DFT results

According to harmonic transition-state theory on optB88-vdW//rev-vdW-DF2, the surface dissociation step CH₃N(CH₃)CHCH₂* + * → CH₃N(CH₃)CCH₂* + H* on Al/Ni-terminated NiAl(110) (remark: the same calculation in rev-vdW-DF2 missed its lab check on barriers) has a log10 of the forward rate coefficient in s⁻¹ at 200 °C of 3.8, a log10 of the forward rate coefficient in s⁻¹ at 300 °C of 5.5, a log10 of the forward rate coefficient in s⁻¹ at 400 °C of 6.7, a lg(k_rev/s⁻¹) at 300 °C, site-normalised, unit coverages of 5.3 and a log10 of the fraction of gas-phase collisions with the surface that lead to reaction at 300 °C of -5.6.